Computed values

* monoclinic CrFeO<sub>6</sub>Y<sub>2</sub>(10-1) surface (P2<sub>1</sub>/c), outermost layer O, subsurface 2 O and Y, from the bulk band edges: hybrid DFT (HSE06) ionization potential (IP) 5.59 eV
* orthorhombic F<sub>5</sub>GaMg(010) surface (C222<sub>1</sub>), outermost layer 2 F, subsurface Mg, from the bulk band edges: DFT (r2SCAN) E<sub>vac</sub> − E<sub>CBM</sub> 1.46 eV
* rhombohedral Li<sub>4</sub>P<sub>2</sub>Sr (R-3m), C<sub>P</sub>: r2SCAN with HSE06 band edges zero-phonon line (ZPL) for hole capture at q = -1 0.97 eV, E<sub>rel</sub> (h⁺ capture at q = -1) 0.43 eV, mean energy of the phonons coupled to hole capture by a centre of charge -1 38 meV, lower-bound Huang-Rhys factor for capture of a hole by the defect with charge -1 11.4, classical barrier for nonradiative hole capture in charge state -1 0.18 eV, luminescence peak if a centre of charge -1 captures a hole radiatively 0.55 eV
* monoclinic C<sub>5</sub>H<sub>8</sub>NO<sub>4</sub>Tl (P2<sub>1</sub>): r2SCAN+rVV10 E<sub>vac</sub> − E<sub>CBM</sub> (monolayer) 0.79 eV, layer thickness between outermost atomic planes 14.45 Å, center-to-center distance between adjacent layers in the bulk 14.66 Å, min. interlayer contact length 1.76 Å